{"compound": "polar orthorhombic hafnium oxide", "space_group": "Pca2₁, No. 29", "system": "F_{O}-Ti_{Hf}, charge 0, spin 1/2, on the O site with 3 Hf at a mean 2.10 Å, about C1 symmetry, nucleus: Hf with 7 O at 2.04 to 2.24 Å, 3.9 Å from the atom with the most spin", "method": "DD-PBE0 on HSE06 geometries", "remark": "the electron may be partly the host's own", "atomic spin population (Voronoi partitioning) [electrons]": 0.002}
{"compound": "alpha-alumina", "system": "Moᵢ, charge +1, spin 1/2, about Ci symmetry, nucleus: Al with 6 O at 1.84 to 1.98 Å, 3.69 Å from the atom with the most spin, mean of 2 alike", "method": "PBEsol on HSE06 geometries", "atomic spin population (Voronoi partitioning) [electrons]": 0.001}
{"compound": "BN", "space_group": "F-43m", "system": "C on N's site next to C on N's site, charge +1, spin 1/2, about C2v symmetry, nucleus: C with 3 B at 1.57 to 1.59 Å, part of the defect and with the most spin, mean of 2 alike", "method": "r2SCAN on HSE06 geometries", "atomic spin population (Voronoi partitioning) [electrons]": 0.128}
{"compound": "hexagonal lanthanum oxide", "system": "F_{O}-Hf_{La}, charge -1, spin 1/2, on the O site with 6 La at a mean 2.73 Å, about C1 symmetry, nucleus: La with 7 O at 2.39 to 2.99 Å, 3.75 Å from the atom with the most spin", "method": "DD-PBE0 on HSE06 geometries", "remark": "the cell is far too small for this state", "atomic spin population (Voronoi partitioning) [electrons]": 0.115}
{"compound": "4H-silicon carbide", "space_group": "P6₃mc, No. 186", "system": "C_{Si}-N_{C}, 4H polytype, charge 0, spin 1/2, on the hexagonal site of C and the quasi-cubic site of Si, about Cs symmetry, nucleus: Si with 4 C at 1.88 to 1.94 Å, 3.05 Å from the atom with the most spin, mean of 2 alike", "method": "hybrid DFT (HSE06)", "atomic spin population (Voronoi partitioning) [electrons]": 0.015, "l = 0 projected spin population in the atom's PAW sphere [electrons]": 0.002, "net p-electron spin within the atom's projector augmented-wave sphere [electrons]": 0.005, "d-orbital spin population in the atom's PAW sphere [electrons]": 0.002}
{"compound": "β-gallium oxide", "space_group": "C2/m, No. 12", "system": "V_{O}-V_{O}, charge +1, spin 1/2, on the O site with 3 Ga at a mean 1.91 Å and the O site with 3 Ga at a mean 1.87 Å, about C1 symmetry, nucleus: Ga with 2 O at 1.90 to 1.92 Å and 1 Ga at 2.56 Å, with the most spin", "method": "DD-PBE0 on HSE06 geometries", "remark": "this charge is never the stable one", "atomic spin population (Voronoi partitioning) [electrons]": 0.303}
{"compound": "aluminum nitride", "system": "Li_{Al}-Sc_{Al}, charge -1, spin 1/2, about Cs symmetry, nucleus: Sc with 5 N at 2.03 to 2.78 Å, part of the defect, 2.05 Å from the atom with the most spin", "method": "hybrid DFT (HSE06)", "atomic spin population (Voronoi partitioning) [electrons]": 0.002, "l = 0 projected spin population in the atom's PAW sphere [electrons]": -0.002, "net p-electron spin within the atom's projector augmented-wave sphere [electrons]": 0.001, "d-orbital spin population in the atom's PAW sphere [electrons]": 0.002}
{"compound": "ordered Hf₀.₅Zr₀.₅O₂", "space_group": "Pc, No. 7", "system": "Y_{Zr}, polar orthorhombic phase, Hf and Zr in alternate (001) planes, charge 0, spin 1/2, about C1 symmetry, nucleus: Hf with 7 O at 2.05 to 2.21 Å, 2.16 Å from the atom with the most spin", "method": "PBEsol on HSE06 geometries", "remark": "a lower, rearranged state exists", "atomic spin population (Voronoi partitioning) [electrons]": -0.011}
{"compound": "sinoite (disilicon dinitride oxide)", "system": "C_{N}-C_{N}, charge 0, spin 1, about C1 symmetry, nucleus: Si with 1 O at 1.62 Å, 2 N at 1.72 to 1.73 Å and 1 C at 1.80 Å, 4.15 Å from the atom with the most spin", "method": "r2SCAN on HSE06 geometries", "atomic spin population (Voronoi partitioning) [electrons]": 0.011}
{"compound": "gallium arsenide", "system": "Feᵢ, charge +1, spin 3/2, about C3v symmetry, nucleus: Ga with 4 As at 2.45 to 2.47 Å, 4.74 Å from the atom with the most spin, mean of 3 alike", "method": "PBEsol on HSE06 geometries", "atomic spin population (Voronoi partitioning) [electrons]": 0.006}
{"compound": "monoclinic zirconia", "system": "La_{Zr}-Si_{Zr}, charge 0, spin 1/2, about C1 symmetry, nucleus: La with 8 O at 2.22 to 2.94 Å, part of the defect, 4.59 Å from the atom with the most spin", "method": "DD-PBE0 on HSE06 geometries", "remark": "a lower, rearranged state exists", "atomic spin population (Voronoi partitioning) [electrons]": 0.008}
{"compound": "diamond (carbon)", "system": "Sn_{C}-V_{C}, charge -1, spin 1/2, about C2h symmetry, nucleus: Sn with 6 C at 2.08 to 2.09 Å, part of the defect, 2.09 Å from the atom with the most spin", "method": "r2SCAN on HSE06 geometries", "atomic spin population (Voronoi partitioning) [electrons]": 0.005}